Simulation summary

Within r2SCAN meta-GGA, orthorhombic Ta3CP (Cmcm) is found to have a reflectance (450 nm) of 49 %, a reflectance (550 nm) of 48 %, a reflectance (633 nm) of 51 % and a reflectance (650 nm) of 53 %. Within r2SCAN meta-GGA, cubic SnTi3 (Pm-3n) is found to have a reflectance (450 nm) of 51 %, a reflectance (550 nm) of 54 %, a reflectance (633 nm) of 54 % and a reflectance (650 nm) of 54 %. tetragonal Ga5ZnY2 (I4mm) was studied in r2SCAN meta-GGA, where its reflectance (450 nm) equals 72 %, its reflectance (550 nm) equals 72 %, its reflectance (633 nm) equals 72 % and its reflectance (650 nm) equals 72 %. monoclinic Ir2SrSb2 (C2/m) was studied in r2SCAN meta-GGA, where its reflectance (450 nm) equals 41 %, its reflectance (550 nm) equals 45 %, its reflectance (633 nm) equals 42 % and its reflectance (650 nm) equals 42 %. TiNbCu4 (Immm) was studied in r2SCAN meta-GGA, where its reflectance (450 nm) equals 57 %, its reflectance (550 nm) equals 69 %, its reflectance (633 nm) equals 65 % and its reflectance (650 nm) equals 65 %. Within r2SCAN meta-GGA, tetragonal Ru4MnZr5 (P4/mmm) is found to have a reflectance (450 nm) of 47 %, a reflectance (550 nm) of 51 %, a reflectance (633 nm) of 54 % and a reflectance (650 nm) of 54 %. orthorhombic GaCu (Pnma) was studied in r2SCAN meta-GGA, where its reflectance (450 nm) equals 73 %, its reflectance (550 nm) equals 70 %, its reflectance (633 nm) equals 67 % and its reflectance (650 nm) equals 67 %. monoclinic LiNa2As2 (C2/m) was studied in r2SCAN meta-GGA, where its reflectance (450 nm) equals 19 %, its reflectance (550 nm) equals 24 %, its reflectance (633 nm) equals 17 % and its reflectance (650 nm) equals 16 %. Within r2SCAN+rVV10, tetragonal Bi4Y5Se (I4/m) is found to have a reflectance (450 nm) of 39 %, a reflectance (550 nm) of 40 %, a reflectance (633 nm) of 39 % and a reflectance (650 nm) of 39 %. Y4MgAuZn2 (R-3m) was studied in r2SCAN meta-GGA, where its reflectance (450 nm) equals 52 %, its reflectance (550 nm) equals 51 %, its reflectance (633 nm) equals 49 % and its reflectance (650 nm) equals 49 %. Within r2SCAN+rVV10, monoclinic HgAs2 (C2/m) is found to have a reflectance (450 nm) of 41 %, a reflectance (550 nm) of 42 %, a reflectance (633 nm) of 41 % and a reflectance (650 nm) of 41 %. Within r2SCAN meta-GGA, Pt2HfSi (Cmcm) is found to have a reflectance (450 nm) of 51 %, a reflectance (550 nm) of 51 %, a reflectance (633 nm) of 47 % and a reflectance (650 nm) of 47 %. Within r2SCAN meta-GGA, NiCu3 (Cmmm) is found to have a reflectance (450 nm) of 61 %, a reflectance (550 nm) of 65 %, a reflectance (633 nm) of 69 % and a reflectance (650 nm) of 69 %. Within r2SCAN meta-GGA, monoclinic W5V2 (C2/m) is found to have a reflectance (450 nm) of 54 %, a reflectance (550 nm) of 55 %, a reflectance (633 nm) of 58 % and a reflectance (650 nm) of 58 %. Within r2SCAN meta-GGA, Ca2CuZn3Al4 (P-4m2) is found to have a reflectance (450 nm) of 55 %, a reflectance (550 nm) of 54 %, a reflectance (633 nm) of 51 % and a reflectance (650 nm) of 53 %. Within r2SCAN meta-GGA, orthorhombic Au3Ag2Ba (Cmcm) is found to have a reflectance (450 nm) of 51 %, a reflectance (550 nm) of 61 %, a reflectance (633 nm) of 61 % and a reflectance (650 nm) of 61 %. tetragonal Ga2PtPdBa (P4/nmm) was studied in r2SCAN meta-GGA, where its reflectance (450 nm) equals 44 %, its reflectance (550 nm) equals 62 %, its reflectance (633 nm) equals 62 % and its reflectance (650 nm) equals 63 %. Within r2SCAN meta-GGA, hexagonal Ga2AgMg3Y3 (P-62m) is found to have a reflectance (450 nm) of 55 %, a reflectance (550 nm) of 62 %, a reflectance (633 nm) of 57 % and a reflectance (650 nm) of 57 %. Within r2SCAN+rVV10, orthorhombic Sn3AgSe4 (Cmmm) is found to have a reflectance (450 nm) of 55 %, a reflectance (550 nm) of 52 %, a reflectance (633 nm) of 50 % and a reflectance (650 nm) of 50 %. tetragonal AlPt4Si (P4/mmm) was studied in r2SCAN meta-GGA, where its reflectance (450 nm) equals 59 %, its reflectance (550 nm) equals 66 %, its reflectance (633 nm) equals 64 % and its reflectance (650 nm) equals 65 %. La2Mg3Zn (R-3m) was studied in r2SCAN meta-GGA, where its reflectance (450 nm) equals 60 %, its reflectance (550 nm) equals 70 %, its reflectance (633 nm) equals 67 % and its reflectance (650 nm) equals 67 %. rhombohedral Sn2NaAs2 (R-3m) was studied in r2SCAN+rVV10, where its reflectance (450 nm) equals 40 %, its reflectance (550 nm) equals 42 %, its reflectance (633 nm) equals 40 % and its reflectance (650 nm) equals 40 %. Y2Au3Al4Ge (P-4m2) was studied in r2SCAN meta-GGA, where its reflectance (450 nm) equals 52 %, its reflectance (550 nm) equals 51 %, its reflectance (633 nm) equals 49 % and its reflectance (650 nm) equals 50 %. tetragonal In6PtY (P4/mmm) was studied in r2SCAN meta-GGA, where its reflectance (450 nm) equals 66 %, its reflectance (550 nm) equals 64 %, its reflectance (633 nm) equals 63 % and its reflectance (650 nm) equals 62 %. monoclinic Ti2AsTe6 (C2/m) was studied in r2SCAN+rVV10, where its reflectance (450 nm) equals 42 %, its reflectance (550 nm) equals 38 %, its reflectance (633 nm) equals 38 % and its reflectance (650 nm) equals 38 %. LaIrPtAl5 (Imm2) was studied in r2SCAN meta-GGA, where its reflectance (450 nm) equals 52 %, its reflectance (550 nm) equals 54 %, its reflectance (633 nm) equals 55 % and its reflectance (650 nm) equals 56 %. Within r2SCAN meta-GGA, CaAuAl (P4/nmm) is found to have a reflectance (450 nm) of 62 %, a reflectance (550 nm) of 58 %, a reflectance (633 nm) of 55 % and a reflectance (650 nm) of 55 %. Within r2SCAN meta-GGA, hexagonal SnY3N2 (P63/mmc) is found to have a reflectance (450 nm) of 40 %, a reflectance (550 nm) of 46 %, a reflectance (633 nm) of 53 % and a reflectance (650 nm) of 54 %. Within r2SCAN meta-GGA, Y2TiIr4Ge3 (P-4m2) is found to have a reflectance (450 nm) of 47 %, a reflectance (550 nm) of 46 %, a reflectance (633 nm) of 44 % and a reflectance (650 nm) of 44 %. rhombohedral PtIrRh2La6 (R3) was studied in r2SCAN meta-GGA, where its reflectance (450 nm) equals 46 %, its reflectance (550 nm) equals 44 %, its reflectance (633 nm) equals 46 % and its reflectance (650 nm) equals 47 %. Within r2SCAN meta-GGA, YNi4Sn (F-43m) is found to have a reflectance (450 nm) of 53 %, a reflectance (550 nm) of 54 %, a reflectance (633 nm) of 50 % and a reflectance (650 nm) of 50 %. hexagonal SnAuNd (P63/mmc) was studied in r2SCAN meta-GGA, where its reflectance (450 nm) equals 37 %, its reflectance (550 nm) equals 47 %, its reflectance (633 nm) equals 53 % and its reflectance (650 nm) equals 54 %.